amorphous In-Ga-Zn-O (In:Ga:Zn = 2:1:1), O atom (neighbours Ga at 1.91 Å (which has 4 O), Zn at 1.96 Å (4 O), In at 2.24 Å (6 O), In at 2.33 Å (6 O); 2.3 Å from the defect) at an O vacancy (charge +2; the missing O was bonded to 1 In and 2 Ga; nearest metals In at 2.0 Å, Ga at 2.6 Å, Ga at 2.7 Å, Zn at 3.1 Å and Zn at 3.3 Å) by DFT (r2SCAN) (remark: not checked against measurements; a learned potential made the glass; without the cell's charged background, about 0.2 eV higher per unit of positive charge; with the core hole its sign may differ) → initial-state chemical shift of the O 1s binding energy from its mean in the defect-free film 0.58 eV, initial-state O 1s core-level binding energy shift relative to the same atom in the defect-free structure 0.84 eV
asymmetric 83° grain boundary (0 1 -3)/(-5 6 7) in D022 Al3Ti by DFT (r2SCAN) → interface excess volume per area 0.26 Å, d_min(Al-Al) 2.48 Å, nearest-neighbour Al–Ti spacing (minimum) 2.50 Å, d_min(Ti-Ti) 2.93 Å
h-BN-like Al0.75Sc0.25N with 2.08% Lu substitution on the cation sublattice, layers constrained to be planar, zero pressure, one Al35Sc12LuN48 SQS by HSE06 on r²SCAN+rVV10 geometries (remark: this method missed its lab check) → calculated band-gap energy (counting any defect levels) 3.01 eV
diffusion of the pair of substitutional S and a vacancy on Ni sites along the Σ5 (310)[001] symmetric tilt grain boundary in CsCl-type NiAl by RPBE (remark: not checked against measurements; a lower path may exist) → migration barrier along [001] 1.25 eV, migration barrier along [1-30] 3.41 eV, lowest-direction migration energy relative to bulk -1.23 eV, migration barrier in the easiest direction minus the bulk's, plus the segregation energy -3.18 eV
zinc-blende GaAs, Li_i center, charge state +1 by hybrid DFT (HSE06) → direction-independent on-site spring constant k of lithium 3.3 eV/Å²
amorphous InGaZnO4 of low density (5.24 g/cm³), In atom (bonded to 5 O; 3.05 Å from the defect) at interstitial H (charge -1; as a hydroxyl; nearest metals Zn at 2.3 Å, Zn at 2.6 Å, In at 2.9 Å, In at 3.0 Å and In at 3.3 Å) by HSE06 on r²SCAN geometries (remark: such values missed their lab check, which had only other elements; a learned potential made the glass; metals trap two of the electrons, and in HSE06 such forms are almost never as stable as charge +1) → ¹¹⁵In quadrupolar coupling constant C_Q -239 MHz
As_Si defect 5.4 Å beneath the Sc-terminated (010) surface of ScSi, axes c < a < b by rev-vdW-DF2 → vertical position of As above the clean surface's outermost atoms -5.28 Å, As offset from the lattice site 0.11 Å, minimum As–Si interatomic distance 2.58 Å, minimum As–Sc interatomic distance 2.71 Å, Bader effective charge of As -1.48 e, largest host-lattice atomic displacement u_max 0.07 Å
SiC (F-43m, No. 216), interstitial Na atom at a coherent twin interface on the (111) plane, rotation twin, q = +1 by PBEsol on r²SCAN geometries (remark: not checked against measurements) → minimum segregation energy over sites in the planar fault, for the side of the polar fault on which the defect has the lower energy, negative if bound to the fault -1.215 eV
Si(100)-(2×1):H, one H per surface dimer atom, reaction Si-H* + Si(nPr)Cl3 → Si-Si(nPr)Cl2* + HCl (ligand exchange on a hydrogen-ended surface), 1.18 nm² supercell by r²SCAN+rVV10 → bond distance of the new Si-Si bond in the product state 2.34 Å
amorphous In-Ga-Zn oxide (In:Ga:Zn = 1:1:4), Ga atom (neighbours O at 1.79, 1.82 and 1.83 Å; H at 1.84 Å; nearest metal In at 3.15 Å; 1.84 Å from the defect) at an O vacancy holding one H (charge +1; as H on metal; the missing O was bonded to 2 Ga and 1 Zn; nearest metals Zn at 1.9 Å, Ga at 1.9 Å, Ga at 1.9 Å, Ga at 3.2 Å and Ga at 3.4 Å) by DFT (r2SCAN) (remark: not checked against measurements; a learned potential made the glass; without the cell's charged background, about 0.2 eV higher per unit of positive charge; with the core hole its sign may differ) → initial-state chemical shift of the Ga 1s binding energy from its mean in the defect-free film 0.53 eV, initial-state Ga 1s core-level binding energy shift relative to the same atom in the defect-free structure 0.80 eV
HfSiO4 (amorphous), reaction Hf-O + HCl → Hf-Cl + H-O of one molecule with one Hf-O bond, for one 2.16 Å Hf–O linkage taken as typical, its attacked Hf having 7 bonds to O and its outgoing O having 1 to Si and 2 to Hf, at 91° and 137° to the linkage by r²SCAN+rVV10 (remark: not checked against measurements; a learned potential made the glass; the search is unsure in glasses with a metal) → reactant complex energy with respect to the isolated molecule and the empty glass -0.01 eV
short-circuited CoAl(001)/Al0.67Sc0.33N(0001)/CoAl(001) capacitor with a wurtzite film and Al-terminated electrodes, 8-cation-plane alloy film, zigzag-chain minority-cation order, CsCl-type CoAl strained to match, abrupt contacts, single-domain state by PBEsol with a finer k-mesh on r²SCAN+rVV10 geometries (remark: the same calculation in r2SCAN+rVV10 missed its lab check; sensitive to spin; includes any change in the interface's bonding) → change in electron Schottky barrier height on polarization reversal (P away from minus toward the electrode) -0.81 eV
GaSb (F-43m, No. 216), Te_Sb at the (110) APB, charge state +1, relative to its bulk site by r²SCAN (VASP) (remark: not checked against measurements) → E_site at d = 1.2 Å from the fault center (neighbors: 3 Ga, 1 Sb) 0.232 eV, site energy ΔE for 4-fold Ga coordination, 3.2 Å from the central plane of the planar defect -0.024 eV, site energy ΔE for 4-fold Ga coordination, 5.4 Å from the central plane of the planar defect 0.006 eV
Co(CO)2(PH3) + NO dissociation channel of the isolated Co(CO)2(NO)(PH3) molecule by ωB97M-V//ωB97X-D3(BJ) (remark: not checked against measurements; spin-contaminated) → BDE at 0 K 1.69 eV
S substituting for Si at the coincidence interface of tetragonal WSi2(110) with Si-terminated 3C-SiC(111), areal solute density 1/0.71 nm⁻², commensurate 4:9 surface cells, θ = 0.2°, ε(SiC) = -1.7%, -2.5% by DFT (r2SCAN) (remark: this method missed its lab check; an idealized interface, with no sites tried inside the SiC; includes a transfer of charge that parted faces wouldn't have) → Rice-Wang ΔW_sep per solute, solute retained on the cleaved SiC surface (< 0 embrittling) -0.91 eV, shift in the work of separation per unit interface area due to segregation, for cleavage leaving the solute on SiC -0.21 J/m2
Σ7 (321)[-111] symmetric tilt grain boundary in fcc Ir by DFT (r2SCAN) (remark: this method missed its lab check) → grain boundary energy 1.521 J/m2, interface excess volume per area 0.28 Å